First-principles data

Compound  Symmetry  Functional  Elastic modulus c44 [GPa]  Elastic modulus c55 [GPa]  Elastic modulus c66 [GPa]  Elastic modulus c15 [GPa]  Elastic modulus c25 [GPa]  Elastic modulus c35 [GPa]
Zr₃FeIr₂Ga₂Al  Cm, #8  r2SCAN meta-GGA  91.1  83.1  96.7  -1.1  0.2  -0.6